Simulation summary

* (111) face of bare iridium, ordered monolayer of the phosphonic acid C12H24F3O3P (R-PO(OH)2 → RPO3H* + ½ H2, R = 12,12,12-trifluorododecyl), 3.14 × 10¹⁴ molecules/cm², 1 per cell: r2SCAN+rVV10 on rev-vdW-DF2 geometries (remark: this kind of calculation missed its lab check; such changes were mostly too negative) ΔWF upon coating -1.23 eV
* α-cristobalite SiO2(101) slab bearing 4.9 single silanols (≡Si-OH) per square nanometer of surface, band of the Si-O stretch of O bonded to Hf and Si (mixed with the Hf-O stretch of O bonded to Hf and Si; one mode per cell) at the reacting site before the step O-HfBr3* + H → O-HfBr2* + HBr (earlier: HfBr4 binds at O-H and loses Br as HBr), 1.6 nm² supercell: r2SCAN+rVV10 (remark: not checked against measurements) infrared intensity I⊥ (per cell, field perpendicular to the surface plane) 390 km/mol
* baddeleyite-type hafnia, lanthanum substituting for hafnium complexed with silicon substituting for hafnium (La_{Hf}–Si_{Hf}), charge -1, C1 symmetry, local vibrational mode: the 2nd highest of 3: HSE06 at r2SCAN's lattice (remark: its lab check passed, but had no case like this; the structure may be metastable in r2SCAN) harmonic frequency 888 cm-1
* cubic AlMo3 (Pm-3n), free-standing (100) nanofilm (thickness 1.42 nm), 11 atomic layers thick, two Al/Mo-terminated surfaces, T = 300 K, current parallel to the more resistive in-plane <100> axis: RPBE on rescaled r2SCAN geometries (remark: not checked against measurements) ballistic Landauer conductance per unit width at μ − EF = -0.2 eV 9.01 G₀/nm, ballistic Landauer conductance per unit width at μ − EF = -0.1 eV 10.1 G₀/nm, ballistic Landauer conductance per unit width at μ − EF = +0.1 eV 10.5 G₀/nm, ballistic Landauer conductance per unit width at μ − EF = +0.2 eV 11.2 G₀/nm
* first transition state in the aqueous oxidation of the Si-C bond of Si(OH)F2-CH2SiH3 (a cluster model of SiC or SiCO) by H2SO5, 3 further explicit waters, etchant at 1 mol/L, its parts already together, multistep oxidation; at this point: Si-O forms and H transfer: ωB97M-V/SMD//B3LYP-D4 WBI of the Si–C bond to the leaving group 0.78, charge of the central Si in Knizia's intrinsic atomic orbital scheme 1.88 e, IAO charge on the leaving C -1.13 e, Wiberg bond order of the Si–O bond being formed 0.36
* a-Al2O3 with 7.2 OH/nm², reaction O-H* + TiCl4 → O-TiCl3* + HCl (first ligand exchange), surface cell area 1.11 nm²: r2SCAN+rVV10 (remark: one patch of a glass that a learned potential made; other bonds change too) d(Ti-O) of the new bond, product 1.70 angstrom
* Ge(100)-(2×1) in the aligned arrangement of OH and H, one of each per dimer, the OH all on the same side of the row, recoil ejection of H from the surface, H recoil perpendicular to and away from the surface, outermost site, 1 H–O surface bond, cell area 1.28 nm², 0 K: r2SCAN molecular dynamics (remark: this method missed its lab check on differences between elements' cohesive energies) min. recoil energy required for ejection 5.52 eV, minimum recoil energy for ejection over the removal energy at frozen geometry 1.16
* rhombohedral PZT 50/50 (R3m), interstitial palladium atom (Pd_{i}): r2SCAN meta-GGA r_min(Pd–O), charge state q = +4 2.00 angstrom, r_min(Pd–O), charge state q = +2 2.03 angstrom, r_min(Pd–O), charge state q = +1 2.19 angstrom, r_min(Pd–O), charge state q = 0 2.09 angstrom